First-principles data

compound	symmetry	system	functional	remark	result
LaYSc₂O₆	Pmn2₁	(010) face, thickness t = 11.5 Å	PBEsol	-	electron affinity χ 1.97 eV
CoNi₃GeSi₃	R3	-	r2SCAN	-	unit-cell parameter a 6.334 Å; length of lattice vector c 7.793 Å
Ag₂Cu₂TeO₆	C2/m	(010) face, thickness t = 8.8 Å	HSE06	not the ground state	net magnetic moment μ 0.18 μ_B/atom
ZrPd₃Hg₄	I4/mmm	-	PBEsol	-	bulk modulus B 127 GPa
Bi₆Sb₄SeS	C2/m	-	r2SCAN	-	calculated bandgap 0.00 eV
WMo₄S₁₀	Cm	two-dimensional structure, 2-layer-thick film	optB88-vdW	-	effective mass of electrons 0.44 m_0
HfTi₂SiO₈	Cmm2	Bi_Ti (site 2 of 2), sublattice concentration 1/4	optB88-vdW	doubtful	total magnetization of the cell 0.281 Bohr magnetons; largest atomic spin magnetic moment 0.050 Bohr magnetons
L12 Pt3In	Pm-3m	Mo substituting for In, 1 in 8	LDA	-	density of states within about 0.4 eV of the Fermi energy 0.611 states/eV per atom
Cd₃SeTe₂	Cc	(010) face, thickness t = 6.7 Å	SOGGA	-	ionization potential (IP) 5.25 eV
InGa₃N₂Sb₂	Cm	(010) face, thickness t = 3.8 Å	HSE06	doubtful: it includes the strain energy of another functional's geometry	surface energy σ 0.14 J/m²
TaIr₇	Fm3̄m	neutral Hᵢ, 32-atom supercell	PBEsol	-	density of states within about 0.4 eV of the Fermi energy 0.709 states/eV per atom
Au5Ag6Cu	Immm	-	HSE06	doubtful: it includes the strain energy of another functional's geometry	E_form -0.04 eV atom⁻¹
PtNiO₂	-	(112̄0) thin film, ≈7-Å-thick layer with the outermost Ni substituted by Cr, indices in the ordered crystal's lattice basis	HSE06	-	calculated bandgap 0.00 eV
Zr2Pt3Se10	C2/m	sheet, 1 layer	HSE06+D3(BJ)	-	calculated direct gap Eg,dir 1.346 eV; hole effective mass (harmonic mean over directions) 0.545 m_0
HfNbSnS₆	P312	two-dimensional structure, 1L	HSEsol	-	density of states within about 0.2 eV of the Fermi energy 0.146 states/eV per atom
Magnéli phase Ti₅O₉	-	Mg_Ti (site 1 of 6), sublattice concentration 1/10	r²SCAN+rVV10	doubtful: it includes the strain energy of another functional's geometry	substitutional energy 0.10 eV
PtAu₂Cu₃	C2/m	neutral Pt_Au (site 2 of 3), 36-atom supercell	r²SCAN+SOC	-	density of states within about 0.4 eV of the Fermi energy 0.318 states/eV per atom
Na₃Sr₃La₃OF₁₇	P1	-	HISS	-	calculated HOMO-LUMO gap 5.240 eV; largest atomic spin magnetic moment 0.914 Bohr magnetons
Y3IrAu2In3	P-62m	(10-10) surface, 6.6 Å film	r2SCAN	-	surface energy σ 1.33 J/m²
CaAu₁₀Cu₂	P1̄	neutral V_Au (12-fold site), 26-atom supercell	LDA	-	density of states within about 0.4 eV of the Fermi energy 0.282 states/eV per atom
Nb₂Ni₃Al	P6₃/mmc	-	r2SCAN	-	bulk modulus B 204 GPa
Zn4SnGeO8	I-4m2	Cd substituting for Zn, 1 in 8	PET-OMat-S+D3(BJ) (machine-learned potential)	-	substitutional energy 0.98 eV
Pd₄SiP	I4₁/amd	-	MS-PBEl	doubtful: it includes the strain energy of another functional's geometry	E_form -0.52 eV atom⁻¹
InSbTe2	-	Se substituting for Te (5-fold site) in a sheet, 1 in 16	WC	doubtful	vacuum work function 4.04 eV